DFT results

Task: estimate the HSE06 on r2SCAN+rVV10 geometries result for Ca in place of Al at the 180° domain wall on (10-10) in wurtzite AlN (the zigzag inversion boundary IDB*, charge -1, one defect per 93 Å² of wall) (remark: not checked against measurements; uncorrected for its images' field, which can attract the wall).
Answer: binding energy of the defect to the domain wall, positive for attraction 0.138 eV and absolute difference in defect energy between the two domains 0.000 eV

Q: What does r2SCAN+rVV10 give for the etch step Br2(g) → Br (on 1 Mg) + Br (on 1 O) (Br2 breaking its Br-Br bond) on unpassivated MgO(100) surface (1.41 nm² surface cell) (remark: not checked against measurements; the product is barely a minimum)?
A: The ΔE‡_rev is 0.02 eV.

Task: estimate the PBEsol ΔSCF on r2SCAN geometries result for sulfur substituting for oxygen (SO) in monoclinic HfO₂ (charge +2, on the O site with 3 Hf at 2.04 to 2.14 Å, atom: Hf with 6 O at 2.02 to 2.27 Å and 1 S at 2.49 Å, 2.3 Å from the defect) (remark: such values missed their lab check, which had only other elements; the frozen core may make Hf's shifts 10 to 20% too large).
Answer: ΔEB(Hf 4f) relative to the perfect crystal 0.37 eV

Task: estimate the scalar-relativistic r2SCAN result for a free pair of neutral vanadium and yttrium atoms (lowest state found, φ defined by V(r) = (Z_1Z_2e²/4πε_0r)φ(r)) (remark: not checked against measurements).
Answer: Coulomb screening factor for atoms 0.25 Å apart 0.181, Coulomb screening factor for atoms 0.3 Å apart 0.144, Coulomb screening factor for atoms 0.35 Å apart 0.114, Coulomb screening factor for atoms 0.4 Å apart 0.0896, Coulomb screening factor for atoms 0.45 Å apart 0.0720 and Coulomb screening factor for atoms 0.5 Å apart 0.0588

Q: What does r2SCAN+rVV10 give for Mn(MeCp)(CO)3 adsorbed on bare Cu(111) (molecularly adsorbed at 1.14 per nm²) (remark: this method missed its lab check)?
A: The E_ads (negative for stable adsorption) is -0.72 eV.

Task: estimate the r2SCAN on HSE06 geometries result for nitrogen substituting for carbon paired with the carbon vacancy (NC–VC) in zinc-blende SiC (3C polytype, charge 0, spin 1/2, about Cs symmetry, nucleus: C with 4 Si at 1.87 to 2.02 Å, 3.43 Å from the atom with the most spin, mean of 2 alike) (remark: in a test radical the isotropic part was over 25% off the all-electron value).
Answer: isotropic HFCC for ¹³C 45.3 MHz and anisotropic ¹³C HFC A_aniso (A∥ = A_iso + 2A_aniso) 4.81 MHz

Task: estimate the r²SCAN result for H_O in a-InGaZnO₄ (cooling rate 3 K/ps) (defect charge 0, H bridging Zn and In at 1.70 and 1.82 Å respectively, H to nearest O 2.44 Å) (remark: a learned potential made the glass).
Answer: q_Bader(H) -0.44 e

Q: What does PBEsol give for boron in an interstitial position (Bᵢ) in α-quartz SiO₂ (lowest-energy state along the hop path) (remark: a rival form or path lies close; not checked against measurements)?
A: The lowest eigenvalue of the elastic dipole tensor in charge state +3, with the Fermi level at the VBM (positive for lattice expansion) is -3.0 eV, the intermediate principal value of the force dipole tensor (elastic dipole, positive for dilation of the crystal) in the +3 charge state, EF at the valence band top is -1.8 eV and the highest elastic dipole principal value for the defect with charge +3, Fermi level at the top of the valence band (expansion positive) is -1.0 eV.

Task: estimate the r2SCAN+rVV10 result for Rh_2 cluster on 1L-MoSe₂ (lowest total energy among the structures sampled, no cluster-surface reaction) (remark: this method missed its lab check; rests on an intact structure that is metastable against reacting with the surface).
Answer: binding energy per atom relative to isolated adatoms (positive = bound) 0.26 eV, detachment energy of one atom to an isolated adatom 0.53 eV, per-atom energy with the bulk metal as zero 2.84 eV and per-atom atomisation energy of the adsorbed cluster into gas-phase atoms, leaving the clean slab 2.95 eV

Q: What does scalar-relativistic ωB97M-V give for an isolated pair of neutral Cr and Ni atoms (lowest electronic state found, head-on collision, by centre-of-mass energy) (remark: not checked against measurements)?
A: The minimum internuclear distance at a collision energy of 1000 eV is 0.516 Å and the minimum internuclear distance at a collision energy of 3000 eV is 0.3596 Å.

Task: estimate the r2SCAN+rVV10 result for an N atom (in C2H6N; bonded to 2 C, and to Si of the surface) of reacted Sn(NMe2)4 (split into C6H18N3Sn (on Si) and C2H6N (on Si)) on unpassivated silicon (100) in the p(2×2) tilted-dimer structure (adsorption density 0.85 nm⁻²) (remark: other products may be lower).
Answer: nitrogen–carbon bond length 1.45 Å, adsorbate–substrate bond distance d(N–Si) 1.74 Å and height along the surface normal, measured from the adsorbate-free slab's topmost heavy atom 1.3 Å

Q: What does PBEsol give for gallium-doped wurtzite Al₀.₆₇Sc₀.₃₃N (16.7% of cation sites) ((0001) film, -1% biaxial strain, one Al₂₄Sc₁₆Ga₈N₄₈ SQS) (remark: not checked against measurements)?
A: The unit-cell edge length a is 3.241 Å and the unit-cell edge c is 5.102 Å.